Simulation summary

amorphous phase of InGaZnO4 (270 K/ps quench), In atom (neighbours O at 2.06, 2.09, 2.13, 2.15 and 2.25 Å; nearest metal Ga at 3.01 Å), quenched structure 5, no defects / r²SCAN (remark: not checked against measurements; a learned potential made the glass) / initial-state In 1s binding energy relative to the average for indium in the defect-free film 0.11 eV